Computed values

HSE06 hybrid DFT run on HfSnS3Se [Imm2] finished: enthalpy of formation = -1.01 eV per atom
MACE-MPA-0 (machine-learned potential) run on Ru4Co7Ni [P3m1] finished: bulk elastic modulus = 217 GPa
HSE06 hybrid DFT run on Li3SrNb4O12 [Im-3], neutral Li-site vacancy (V(Li)), 40-atom cell finished: density of electronic states g(E) within roughly 0.4 eV on either side of the Fermi level = 0.105 states/eV per atom
HSE06+D3 run on WSTe [Pm] finished: V/N = 21.5 Å³/atom
BEEF-vdW run on MnN (manganese mononitride) [I4/mmm], B dopant on a N site (B(N)), 1 in 16 (remark: doubtful: it includes the strain energy of another functional's geometry) finished: energy of substitution = 1.21 eV
DFT-LDA run on (0 1 0)-oriented InGaAsSb surface [Cm], 8.6 Å film finished: electron affinity (EA) = 4.04 eV
BEEF-vdW run on NaSr3Sb2H [Immm] finished: me* = 0.73 m_0
r2SCAN+D3(BJ)-ATM run on (0 1 0)-oriented Ba2Cu2BiS5 surface [C2/m], 4.0 Å film finished: surface energy σ = 0.53 J/m2
r2SCAN meta-GGA run on MoTe2 (molybdenum ditelluride), Al dopant on a Mo site (Al(Mo)) in a sheet, 25% Al finished: work function φ = 4.81 eV
MACE-MPA-0 (machine-learned potential) run on La8P3Se5 [R-3m], neutral Se-site vacancy (V(Se)) (site 1 of 3), 32-atom cell, from the pure elements finished: E_f = 4.67 eV
PBE0-1/3 run on kesterite CZTSe finished: calculated highest occupied to lowest unoccupied eigenvalue gap = 1.993 eV
PET-OMat-S (machine-learned potential) run on ZrTaC2 [C2/m], neutral Ta-site vacancy (V(Ta)), 32-atom cell, from the pure elements finished: E_f = 5.82 eV
LDA (VWN) run on Sc6Sn2S [P-3m1] finished: density of electronic states g(E) within roughly 0.4 eV on either side of the Fermi level = 1.129 states/eV per atom
GGA-PBEsol run on Mn3Pt2Ni5 [Pmmm] finished: bulk elastic modulus = 180 GPa
optB86b-vdW run on In3Al3B2N8 [Cmm2], Cd dopant on an In site (Cd(In)) (site 2 of 2), 1 in 6 finished: calculated largest eigenvalue gap in the neighborhood of the Fermi level = 0.943 eV, calculated highest occupied to lowest unoccupied eigenvalue gap = 0.000 eV
HISS run on La2AsSb [P63/mmc], (11-20) surface, 6.6 Å film (remark: doubtful: this k-mesh is coarse for a metal) finished: electron affinity (EA) = 3.32 eV